Ba2CaIn2Sb4 in C2/m; DFT (PBEsol); lowest optical phonon at the zone centre (negative if imaginary) 48.93 cm⁻¹
Si4C3Sn in R3m; PET-OMat-S (machine-learned potential); volume 14.0 Å³ per atom